Ca6FeN5 [P63/mcm], neutral point defect N_i, 24-atom cell, from the pure elements | DFT (PBEsol) | formation enthalpy -0.1 eV
Ba2Bi2O2Te3 [C2/m], neutral point defect v_Te (6-fold site), 27-atom cell, from the pure elements | r2SCAN+SOC (remark: doubtful: it includes the strain energy of another functional's geometry) | formation enthalpy 1.8 eV
Ge7S2SeTe4 [Cm], neutral point defect v_S (site 1 of 2), 42-atom cell, from the pure elements | AM05 (remark: doubtful: it includes the strain energy of another functional's geometry) | formation enthalpy 1.9 eV
Fe3Co2Ga3 [R3m], neutral Co-on-Fe antisite (next to 6 Co, 1 Fe and 7 Ga), 48-atom cell, from the pure elements | vdW-DF2 (remark: doubtful: it includes the strain energy of another functional's geometry) | formation enthalpy -0.4 eV